| formula | space group | functional | plasma energy [eV] | r.m.s. Fermi speed [×10⁵ m/s] | bulk resistivity × electron mean free path [×10⁻¹⁶ Ω m²] | smallest principal plasma frequency [eV] | ħω_p (max) [eV] | ρλ along the most favorable axis [×10⁻¹⁶ Ω m²] |
|---|---|---|---|---|---|---|---|---|
| Ag1 Bi4 S7 | No. 8 | r2SCAN+rVV10 | 1.72 | 2.81 | 49.6 | 0.77 | 2.10 | 32.3 |